We ran PET-OMat-S+D3(BJ) (machine-learned potential) on ZnHgS2 (space group P3m1, trigonal) (biaxially strained by -1.2% in the (0001) plane) and found that its lowest optical phonon frequency at Γ (imaginary shown as negative) is 37.76 1/cm.
We ran DFT (PBEsol) on SnSiO4 (space group P2, monoclinic) and found that its lowest optical phonon frequency at Γ (imaginary shown as negative) is 62.21 1/cm, its orientationally averaged electronic relative permittivity εr,∞ is 3.258 and its n∞ (orientational average) is 1.805.
We ran DFT (PBEsol) on Hg4Ni (space group Im-3m, cubic) (under 6 GPa) and found that its lowest optical phonon frequency at Γ (imaginary shown as negative) is 28.36 1/cm.
We ran vdW-DF2 on pyrite-type PtSb2 and found that its lowest optical phonon frequency at Γ (imaginary shown as negative) is 65.12 1/cm.
When SnTiPb2O6 (space group Pmm2, orthorhombic) is calculated with SevenNet-l3i5 (machine-learned potential), the lowest optical phonon frequency at Γ (imaginary shown as negative) is -64.92 1/cm.
When SiGe (space group R3m) (+0.8% biaxial strain in the (0001) plane) is calculated with Tersoff (force field), the lowest optical phonon frequency at Γ (imaginary shown as negative) is 170.2 1/cm.
When GaPb2SbO6 (space group P4/mmm, tetragonal) is calculated with PET-OMat-S (machine-learned potential), the lowest optical phonon frequency at Γ (imaginary shown as negative) is -63.40 1/cm.
When In3ScN4 (space group Pm-3m, cubic) (uniaxially strained by -2.4% along [111]) is calculated with DFT (PBE), the lowest optical phonon frequency at Γ (imaginary shown as negative) is 115.4 1/cm.